2H delafossite copper aluminum oxide, (10-10) in-plane biaxial strain of +1.5%, no out-of-plane cell relaxation by DFT-HSE06 -> theoretical smallest direct gap 3.999 eV, energy relative to the unstrained cell 6.790 meV/atom, mean in-plane stress, positive in tension 7.401 GPa
tetragonal BaPbRhGe$_{2}$ (barium lead rhodium germanide) (I4mm) by DFT-HSE06 -> volume 23.5 Å³/atom